Simulation summary

Crystal; Space group; System; Method; Formation energy [eV]
ordered In0.5Ga0.5N; P3m1, trigonal; neutral oxygen interstitial, pure-element reservoirs, 36-atom supercell; SevenNet-l3i5 (machine-learned potential); 0.3